Relaxed structures from a DFT study of Nb on Si's site at the perfect 60° dislocation in Si (Fd-3m)

They can include metastable forms and reference structures, such as a clean host or a free molecule. Learned potentials proposed many of the starting structures, and made any amorphous part.

The defect in the dipole's cell (NbSi575, net moment 1 μB), relaxed in r2SCAN:
576
Lattice="18.2425 -18.9558 -1.0481 21.6862 18.9558 0.6063 0 0 15.3992" pbc="T T T"
Si 23.769 -0.374 -0.223
Si 17.618 -2.762 -0.066
Si 19.825 -16.199 0.017
Si 22.111 -15.396 0.028
Si 22.269 -5.901 0.047
Si 15.47 -3.605 0.005
Si 22.113 -3.537 -0.039
Si 24.318 -2.688 -0.038
Si 15.486 -15.417 0.085
Si 15.641 -13.07 0.146
Si 22.279 -13.024 0.075
Si 24.552 -12.253 0.113
Si 17.849 -12.242 0.096
Si 17.897 -9.883 0.111
Si 24.602 -9.852 0.108
Si 20.108 -9.073 0.084
Si 13.49 -6.856 0.149
Si 20.057 -6.709 0.051
Si 26.853 -6.602 0.116
Si 15.631 -5.961 0.088
Si 11.296 -3.185 0.143
Si 29.062 -3.233 0.116
Si 13.521 -9.18 0.181
Si 26.857 -9.042 0.167
Si 29.111 -5.718 0.177
Si 11.321 -9.936 0.346
Si 10.888 -0.936 0.332
Si 31.542 -2.586 0.393
Si 9.128 -6.153 0.484
Si 38.794 -0.423 0.525
Si 6.915 -6.801 0.606
Si 9.143 -3.866 0.59
Si 32.189 -0.277 0.588
Si 34.479 0.458 0.583
Si 4.992 -2.754 0.759
Nb 29.504 -0.23 0.798
Si 34.944 2.777 0.762
Si 30.722 3.692 0.913
Si 32.988 6.701 0.891
Si 5.434 -0.416 0.974
Si 7.708 0.309 1.041
Si 1.147 0.411 0.982
Si 30.772 6.006 1.009
Si 8.398 2.621 1.135
Si 28.601 9.847 1.141
Si 28.758 2.452 1.17
Si 10.837 3.297 1.339
Si 10.839 5.754 1.294
Si 26.468 6.755 1.319
Si 13.087 9.074 1.313
Si 26.414 9.084 1.299
Si 24.31 13.05 1.35
Si 24.456 3.586 1.447
Si 17.672 5.917 1.426
Si 24.3 5.933 1.379
Si 13.091 6.645 1.356
Si 19.885 6.713 1.421
Si 19.837 9.075 1.398
Si 15.343 9.872 1.374
Si 22.05 9.876 1.372
Si 22.099 12.234 1.397
Si 15.393 12.269 1.379
Si 17.668 13.027 1.418
Si 24.461 15.405 1.423
Si 15.614 2.729 1.487
Si 22.302 2.76 1.518
Si 17.822 3.551 1.502
Si 17.831 15.395 1.475
Si 20.119 16.19 1.484
Si 27.177 0.059 1.647
Si 13.966 -0.459 1.671
Si 20.52 -0.405 1.712
Si 16.102 0.39 1.655
Si 22.691 0.42 1.709
Si 18.753 -3.563 1.875
Si 25.636 -3.332 1.909
Si 14.37 -2.812 1.925
Si 20.936 -2.748 1.859
Si 16.528 -16.229 1.984
Si 18.766 -15.392 1.955
Si 18.941 -13.027 2.008
Si 21.182 -12.216 2
Si 21.241 -9.84 2.007
Si 16.795 -9.097 2.04
Si 23.484 -9.03 2.021
Si 16.738 -6.743 2.013
Si 23.464 -6.632 1.981
Si 18.922 -5.922 1.965
Si 25.712 -5.767 2.016
Si 12.36 -3.917 2.047
Si 27.959 -2.383 2.009
Si 14.574 -12.264 2.079
Si 14.611 -9.928 2.102
Si 27.977 -9.901 2.107
Si 30.236 -6.59 2.135
Si 12.43 -6.201 2.125
Si 32.526 -5.859 2.249
Si 10.231 -9.189 2.306
Si 32.65 -3.47 2.317
Si 10.227 -6.885 2.367
Si 34.996 -2.752 2.364
Si 8.122 -2.958 2.549
Si 35.505 -0.422 2.473
Si 37.776 0.389 2.468
Si 31.077 0.681 2.547
Si 5.868 -5.976 2.552
Si 5.938 -3.648 2.652
Si 33.941 3.609 2.715
Si 10.84 -0.905 2.777
Si 31.738 2.921 2.819
Si 34.054 5.936 2.793
Si 2.189 -0.403 2.907
Si 4.477 0.404 2.942
Si 8.563 -0.675 2.961
Si 4.953 2.744 2.999
Si 29.716 6.782 2.967
Si 29.695 9.091 3.031
Si 7.299 3.471 3.062
Si 7.422 5.866 3.093
Si 27.763 3.475 3.164
Si 27.605 5.859 3.159
Si 9.709 6.614 3.194
Si 11.964 9.925 3.216
Si 25.323 9.902 3.213
Si 12.143 2.628 3.318
Si 14.282 5.885 3.301
Si 16.516 6.699 3.338
Si 23.192 6.725 3.302
Si 16.481 9.08 3.307
Si 23.14 9.078 3.287
Si 18.721 9.865 3.323
Si 18.776 12.233 3.34
Si 25.353 12.234 3.257
Si 21.017 13.03 3.333
Si 18.984 2.755 3.447
Si 25.577 2.812 3.385
Si 14.388 3.5 3.376
Si 21.168 3.564 3.426
Si 21.005 5.921 3.35
Si 21.191 15.39 3.397
Si 23.437 16.213 3.376
Si 12.68 0.306 3.499
Si 17.21 -0.42 3.622
Si 19.37 0.408 3.609
Si 23.906 -0.375 3.651
Si 26.071 0.504 3.659
Si 22.126 -3.536 3.795
Si 17.631 -2.762 3.789
Si 24.346 -2.707 3.812
Si 19.826 -16.197 3.869
Si 15.484 -15.423 3.921
Si 22.107 -15.389 3.876
Si 22.278 -13.02 3.922
Si 17.849 -12.244 3.942
Si 20.109 -9.072 3.929
Si 20.059 -6.707 3.892
Si 15.64 -5.956 3.942
Si 22.274 -5.901 3.889
Si 15.485 -3.601 3.85
Si 11.217 -3.007 3.856
Si 15.64 -13.071 3.982
Si 24.55 -12.25 3.957
Si 17.897 -9.884 3.956
Si 24.603 -9.852 3.953
Si 26.856 -9.044 4.008
Si 26.858 -6.609 3.962
Si 29.111 -5.731 4.037
Si 29.136 -3.273 3.988
Si 13.544 -9.184 4.059
Si 13.512 -6.874 4.052
Si 11.339 -9.909 4.203
Si 31.549 -2.631 4.241
Si 9.135 -6.112 4.319
Si 32.195 -0.322 4.315
Si 6.923 -6.779 4.443
Si 9.133 -3.811 4.411
Si 38.805 -0.428 4.384
Si 34.487 0.414 4.401
Si 5.016 -2.755 4.625
Si 34.948 2.743 4.591
Si 1.135 0.415 4.828
Si 30.793 3.795 4.801
Si 33.015 6.741 4.75
Si 5.532 -0.427 4.864
Si 30.8 6.087 4.875
Si 7.876 0.288 4.978
Si 8.43 2.628 4.995
Si 28.605 9.864 4.976
Si 10.845 5.759 5.146
Si 26.47 6.754 5.054
Si 26.418 9.086 5.089
Si 10.852 3.305 5.197
Si 24.303 5.94 5.218
Si 13.095 6.649 5.205
Si 13.088 9.076 5.162
Si 19.837 9.076 5.248
Si 15.345 9.873 5.224
Si 22.051 9.877 5.219
Si 22.1 12.237 5.248
Si 15.396 12.267 5.231
Si 24.315 13.048 5.206
Si 15.602 2.731 5.333
Si 28.71 2.931 5.259
Si 24.453 3.594 5.294
Si 17.669 5.916 5.276
Si 19.883 6.712 5.271
Si 17.671 13.023 5.27
Si 17.841 15.388 5.33
Si 24.475 15.406 5.285
Si 20.122 16.188 5.334
Si 22.303 2.762 5.356
Si 17.816 3.548 5.351
Si 13.832 -0.502 5.493
Si 20.542 -0.406 5.539
Si 15.995 0.381 5.488
Si 22.704 0.421 5.524
Si 27.263 -0.317 5.641
Si 18.765 -3.564 5.723
Si 20.95 -2.75 5.701
Si 16.518 -16.231 5.831
Si 18.759 -15.401 5.807
Si 23.422 -6.691 5.83
Si 18.934 -5.923 5.814
Si 12.289 -3.742 5.81
Si 25.548 -3.492 5.777
Si 14.373 -2.81 5.761
Si 27.799 -2.63 5.846
Si 18.931 -13.039 5.859
Si 14.6 -12.273 5.932
Si 21.17 -12.234 5.851
Si 21.222 -9.864 5.856
Si 16.806 -9.092 5.89
Si 23.46 -9.072 5.87
Si 16.75 -6.737 5.862
Si 12.386 -6.067 5.941
Si 25.656 -5.873 5.866
Si 14.634 -9.948 5.96
Si 27.976 -9.898 5.955
Si 30.239 -6.602 5.988
Si 32.529 -5.872 6.109
Si 10.24 -9.151 6.15
Si 10.221 -6.848 6.209
Si 32.662 -3.488 6.161
Si 35.003 -2.758 6.217
Si 35.509 -0.428 6.312
Si 37.779 0.384 6.323
Si 31.406 0.647 6.281
Si 5.886 -5.975 6.405
Si 8.184 -2.96 6.421
Si 29.118 0.865 6.389
Si 5.982 -3.642 6.514
Si 34.006 3.627 6.553
Si 34.079 5.951 6.642
Si 2.166 -0.402 6.742
Si 31.82 2.936 6.651
Si 4.436 0.414 6.754
Si 4.951 2.748 6.841
Si 29.706 6.845 6.821
Si 8.762 -0.733 6.918
Si 7.297 3.485 6.902
Si 7.419 5.875 6.937
Si 29.701 9.143 6.88
Si 27.506 6.144 7.027
Si 9.707 6.619 7.042
Si 27.571 3.861 7.065
Si 23.201 6.733 7.146
Si 23.146 9.083 7.134
Si 11.967 9.919 7.071
Si 25.345 9.868 7.051
Si 25.373 12.213 7.1
Si 12.145 2.598 7.177
Si 25.548 2.793 7.223
Si 14.384 3.491 7.229
Si 14.278 5.878 7.152
Si 21.014 5.921 7.196
Si 16.513 6.696 7.188
Si 16.479 9.077 7.158
Si 18.719 9.863 7.173
Si 18.773 12.23 7.193
Si 21.013 13.028 7.183
Si 21.183 15.387 7.249
Si 23.424 16.213 7.222
Si 18.987 2.755 7.292
Si 21.172 3.562 7.271
Si 17.205 -0.415 7.431
Si 12.741 0.281 7.422
Si 19.377 0.406 7.43
Si 23.813 -0.396 7.486
Si 25.955 0.445 7.458
Si 17.623 -2.757 7.628
Si 19.827 -16.203 7.722
Si 22.111 -15.401 7.729
Si 20.049 -6.717 7.747
Si 22.26 -5.918 7.742
Si 15.475 -3.596 7.702
Si 22.103 -3.552 7.652
Si 24.31 -2.73 7.663
Si 15.486 -15.431 7.78
Si 15.641 -13.08 7.843
Si 22.276 -13.03 7.774
Si 24.549 -12.263 7.812
Si 17.847 -12.249 7.794
Si 17.893 -9.889 7.809
Si 24.595 -9.867 7.806
Si 20.103 -9.081 7.781
Si 13.501 -6.834 7.846
Si 26.843 -6.636 7.815
Si 15.642 -5.949 7.786
Si 29.095 -3.295 7.837
Si 11.296 -3.181 7.843
Si 13.542 -9.152 7.878
Si 26.85 -9.063 7.863
Si 29.098 -5.747 7.884
Si 11.343 -9.884 8.046
Si 10.885 -0.933 8.031
Si 31.539 -2.63 8.071
Si 9.128 -6.148 8.185
Si 38.803 -0.428 8.249
Si 32.231 -0.325 8.212
Si 6.915 -6.793 8.307
Si 9.143 -3.862 8.289
Si 34.506 0.399 8.255
Si 34.954 2.734 8.445
Si 4.992 -2.758 8.459
Si 30.797 3.838 8.602
Si 33.027 6.767 8.587
Si 5.43 -0.418 8.675
Si 7.705 0.307 8.741
Si 1.151 0.407 8.695
Si 30.813 6.122 8.704
Si 29.042 0.902 8.84
Si 8.396 2.62 8.834
Si 28.599 9.858 8.843
Si 28.636 3.15 8.974
Si 10.836 3.296 9.038
Si 10.838 5.753 8.992
Si 26.437 6.806 9.003
Si 13.087 9.068 9.015
Si 26.401 9.121 8.991
Si 24.317 13.036 9.046
Si 24.438 3.59 9.134
Si 17.673 5.921 9.123
Si 24.289 5.941 9.072
Si 13.091 6.642 9.056
Si 19.887 6.715 9.117
Si 19.839 9.078 9.096
Si 15.345 9.865 9.079
Si 22.052 9.882 9.065
Si 22.1 12.238 9.095
Si 15.396 12.257 9.088
Si 17.67 13.021 9.125
Si 24.463 15.395 9.122
Si 15.614 2.732 9.184
Si 22.289 2.755 9.212
Si 17.821 3.555 9.198
Si 17.838 15.388 9.189
Si 20.123 16.186 9.192
Si 13.965 -0.456 9.369
Si 20.51 -0.41 9.398
Si 27.159 -0.287 9.414
Si 16.102 0.393 9.35
Si 22.679 0.411 9.389
Si 18.748 -3.566 9.571
Si 25.532 -3.49 9.625
Si 14.374 -2.807 9.623
Si 20.929 -2.755 9.552
Si 16.521 -16.239 9.685
Si 18.759 -15.401 9.657
Si 18.93 -13.04 9.709
Si 21.168 -12.236 9.7
Si 21.219 -9.867 9.707
Si 16.796 -9.098 9.739
Si 23.456 -9.074 9.721
Si 16.737 -6.744 9.712
Si 23.417 -6.694 9.68
Si 18.92 -5.926 9.664
Si 25.65 -5.874 9.714
Si 12.364 -3.91 9.746
Si 27.769 -2.596 9.686
Si 14.577 -12.264 9.775
Si 14.613 -9.927 9.8
Si 27.973 -9.911 9.808
Si 30.226 -6.609 9.837
Si 12.436 -6.193 9.825
Si 10.238 -9.169 10.009
Si 32.517 -5.873 9.957
Si 32.631 -3.487 10.005
Si 31.14 0.706 10.021
Si 10.231 -6.869 10.069
Si 34.98 -2.757 10.069
Si 35.473 -0.425 10.188
Si 37.754 0.382 10.186
Si 5.869 -5.977 10.258
Si 8.124 -2.958 10.251
Si 5.939 -3.648 10.354
Si 33.955 3.612 10.381
Si 10.841 -0.903 10.477
Si 31.751 2.93 10.471
Si 34.058 5.941 10.482
Si 2.19 -0.409 10.617
Si 4.477 0.401 10.648
Si 8.564 -0.674 10.662
Si 4.952 2.741 10.702
Si 29.719 6.814 10.679
Si 29.701 9.117 10.739
Si 7.298 3.467 10.763
Si 7.419 5.861 10.793
Si 27.545 6.047 10.913
Si 9.707 6.607 10.895
Si 11.961 9.912 10.92
Si 25.324 9.899 10.931
Si 12.143 2.629 11.018
Si 27.619 3.728 10.983
Si 14.283 5.884 11.001
Si 21.002 5.923 11.048
Si 16.519 6.698 11.04
Si 23.184 6.742 10.993
Si 16.483 9.078 11.012
Si 23.136 9.089 10.983
Si 18.724 9.863 11.025
Si 18.778 12.231 11.045
Si 25.354 12.231 10.965
Si 21.02 13.028 11.036
Si 18.978 2.755 11.143
Si 25.527 2.812 11.072
Si 14.39 3.499 11.076
Si 21.16 3.565 11.121
Si 21.192 15.387 11.105
Si 23.44 16.205 11.079
Si 12.682 0.307 11.199
Si 17.206 -0.421 11.317
Si 23.863 -0.387 11.33
Si 19.364 0.407 11.299
Si 26.009 0.499 11.301
Si 22.092 -3.55 11.5
Si 17.631 -2.763 11.489
Si 24.3 -2.728 11.509
Si 19.82 -16.201 11.571
Si 15.465 -15.432 11.614
Si 22.103 -15.395 11.578
Si 22.272 -13.027 11.624
Si 17.84 -12.252 11.642
Si 20.1 -9.082 11.631
Si 20.047 -6.717 11.595
Si 15.641 -5.957 11.643
Si 22.258 -5.916 11.591
Si 15.486 -3.602 11.55
Si 11.219 -3.005 11.557
Si 15.629 -13.078 11.682
Si 24.545 -12.261 11.659
Si 17.888 -9.891 11.659
Si 24.591 -9.867 11.655
Si 26.846 -9.065 11.712
Si 26.832 -6.64 11.665
Si 29.08 -5.751 11.73
Si 29.055 -3.302 11.676
Si 13.545 -9.186 11.759
Si 13.513 -6.876 11.752
Si 11.339 -9.911 11.902
Si 31.473 -2.64 11.908
Si 9.137 -6.11 12.024
Si 31.982 -0.304 11.999
Si 9.135 -3.809 12.114
Si 38.786 -0.427 12.098
Si 34.35 0.42 12.075
Si 6.926 -6.777 12.15
Si 5.018 -2.756 12.327
Si 34.921 2.734 12.275
Si 33.018 6.738 12.443
Si 1.124 0.413 12.535
Si 30.819 3.772 12.481
Si 5.537 -0.428 12.567
Si 30.807 6.071 12.568
Si 7.88 0.288 12.68
Si 8.431 2.628 12.696
Si 28.606 9.867 12.691
Si 10.845 5.758 12.849
Si 26.452 6.788 12.85
Si 26.412 9.112 12.837
Si 28.7 3.014 12.916
Si 10.853 3.305 12.898
Si 24.285 5.968 12.912
Si 13.096 6.646 12.907
Si 13.088 9.073 12.865
Si 15.344 9.873 12.93
Si 22.052 9.875 12.923
Si 15.393 12.269 12.937
Si 24.317 13.045 12.914
Si 15.602 2.728 13.034
Si 24.42 3.631 12.974
Si 17.67 5.913 12.977
Si 19.884 6.709 12.974
Si 19.838 9.073 12.95
Si 22.102 12.234 12.951
Si 17.668 13.025 12.973
Si 17.827 15.392 13.035
Si 24.479 15.403 12.989
Si 20.113 16.187 13.039
Si 22.285 2.766 13.056
Si 17.817 3.545 13.053
Si 13.833 -0.504 13.194
Si 20.523 -0.407 13.234
Si 15.998 0.378 13.189
Si 22.677 0.424 13.208
Si 27.122 -0.304 13.287
Si 18.759 -3.567 13.429
Si 20.941 -2.75 13.41
Si 16.498 -16.229 13.529
Si 18.746 -15.403 13.505
Si 23.413 -6.696 13.533
Si 18.93 -5.925 13.518
Si 12.289 -3.748 13.511
Si 25.51 -3.497 13.471
Si 14.373 -2.814 13.462
Si 27.737 -2.605 13.53
Si 18.925 -13.041 13.559
Si 14.589 -12.282 13.633
Si 21.166 -12.237 13.552
Si 21.217 -9.867 13.558
Si 16.8 -9.097 13.592
Si 23.455 -9.075 13.572
Si 16.747 -6.742 13.565
Si 12.384 -6.075 13.642
Si 25.643 -5.876 13.567
Si 14.627 -9.956 13.662
Si 27.974 -9.897 13.66
Si 30.232 -6.593 13.68
Si 32.516 -5.849 13.805
Si 32.62 -3.449 13.842
Si 10.237 -9.166 13.852
Si 10.22 -6.86 13.911
Si 34.971 -2.742 13.913
Si 35.408 -0.4 13.999
Si 37.72 0.393 14.019
Si 31.274 0.661 14.041
Si 28.919 0.934 13.998
Si 5.886 -5.972 14.11
Si 8.186 -2.959 14.123
Si 5.984 -3.64 14.217
Si 33.995 3.612 14.242
Si 34.067 5.936 14.34
Si 2.17 -0.401 14.439
Si 31.809 2.923 14.363
Si 4.439 0.416 14.453
Si 4.952 2.749 14.542
Si 29.714 6.809 14.528
Si 8.765 -0.733 14.619
Si 7.298 3.486 14.603
Si 7.419 5.876 14.639
Si 29.703 9.114 14.584
Si 9.707 6.62 14.745
Si 27.543 6.04 14.772
Si 23.145 9.081 14.84
Si 11.963 9.923 14.769
Si 25.339 9.879 14.785
Si 25.371 12.221 14.817
Si 12.146 2.596 14.878
Si 25.532 2.861 14.884
Si 14.385 3.489 14.931
Si 27.663 3.724 14.885
Si 14.279 5.876 14.854
Si 21.011 5.919 14.902
Si 16.513 6.693 14.89
Si 23.198 6.731 14.857
Si 16.48 9.074 14.859
Si 18.719 9.861 14.874
Si 18.773 12.228 14.892
Si 21.013 13.025 14.884
Si 21.184 15.385 14.947
Si 23.423 16.215 14.92
Si 18.985 2.752 14.997
Si 21.17 3.56 14.979
Si 17.206 -0.419 15.137
Si 12.743 0.279 15.123
Si 19.379 0.404 15.137
Si 25.869 0.541 15.117
